Simulation summary

BiNb3(PO4)6 in R3, No. 146 | r²SCAN | mh (∥ ab) 19 mₑ | c-axis hole effective mass 23 mₑ
sodium thallium beryllium fluoride (NaTl3Be2F8) in P-3m1, No. 164 | r²SCAN | mh (∥ ab) 1.9 mₑ | c-axis hole effective mass 3.3 mₑ
C12H10Cl2N2O2 in P-1, No. 2 | r2SCAN+rVV10 | hole mass mh at 9° off the b-axis 2.9 mₑ | hole effective mass at 27° from the normal to the bc plane 13 mₑ | hole mass 14° off [10−1] 33 mₑ
NaSc2UO6 in R3 | r2SCAN+U | mh (∥ ab) 44 mₑ
lead palladium bromide (PbPdBr6) in C2/c, No. 15 | r2SCAN+rVV10 | hole effective mass at 10° from the normal to the bc plane 2.5 mₑ | b-axis hole mass mh,b 2.9 mₑ | mh* (10° from c) 6.0 mₑ
YHBrCl in P-6m2 | r2SCAN+rVV10 | mh (∥ ab) 2.1 mₑ | c-axis hole effective mass 5.8 mₑ
barium lanthanum chromium oxide (BaLa2Cr2O7) in I4/mmm, No. 139 | r2SCAN+U | mh (∥ ab) 2.4 mₑ | c-axis hole effective mass 20 mₑ
KGaGe in P-6m2 | r²SCAN | mh (∥ ab) 0.24 mₑ | c-axis hole effective mass 3.0 mₑ
rubidium lithium titanium chloride (RbLiTiCl6) in P312, No. 149 | r2SCAN+rVV10 | mh (∥ ab) 8.3 mₑ | c-axis hole effective mass 50 mₑ
Y2UPuO8 in Pmmm | r²SCAN | a-axis hole mass mh,a 3.6 mₑ | c-axis hole effective mass 10 mₑ | b-axis hole mass mh,b 31 mₑ
cesium praseodymium chromium oxide (CsPrCr2O8) in P-3m1, No. 164 | r²SCAN | mh (∥ ab) 3.7 mₑ | c-axis hole effective mass 24 mₑ
CuN4S4Cl2 in Pnma, No. 62 | r2SCAN+rVV10 | a-axis hole mass mh,a 16 mₑ | b-axis hole mass mh,b 27 mₑ